Simulation summary

r2SCAN run on orthorhombic sodium tellurate (021) [#55] finished: surface energy = 0.76 J/m2
PBEsol run on hexagonal Cu5S3 [#194] finished: volume = 16.0 Å³/atom
evGW0 run on CsRb5Mg5Br2Cl14 [I4mm] finished: calculated band gap = 7.10 eV
PBEsol run on hexagonal Ta6Nb3Tl3N4 [#193] finished: magnetic moment = 0.00 μB/atom
r2SCAN+rVV10 run on RbSi2O3(AsO4) [P42/m] finished: volume = 16.7 Å³/atom
HSEsol run on triclinic PrAg16Ga8Al7Se32 [#1] finished: density = 5.45 g/cm³, energy above competing phases = 22 meV/atom
r2SCAN+rVV10 run on trigonal Cs2Sc4S5 [#164] finished: density = 3.78 g/cm³, energy above competing phases = 81 meV/atom, cohesive energy = 4.92 eV/atom, states at Fermi level = 0.44 per eV per atom
PBEsol run on orthorhombic ZrNbNi6 [#25] finished: shear modulus = 79 GPa, Young's modulus = 212 GPa
r2SCAN run on rhombohedral KBBF [#155] finished: formation energy = -3.04 eV/atom
r2SCAN run on trigonal MgNbO3 (0001) [#165] (remark: may be polar) finished: surface energy = 1.39 J/m2
r2SCAN run on tetragonal Al2SbP [#122] finished: density = 3.49 g/cm³, energy above competing phases = 39 meV/atom, cohesive energy = 3.75 eV/atom
r2SCAN run on orthorhombic CoRuAs2 [#31] finished: calculated band gap = 0.00 eV